* fluorite CaF2, Sc_Ca–V_Ca center, in the most stable geometry along its diffusion pathway: DFT (PBEsol) (remark: not checked against measurements) relaxation volume (charge -1, Fermi level at the valence band top) 1.9 Å³, relaxation volume (charge -1, Fermi level at the conduction band bottom) -8.9 Å³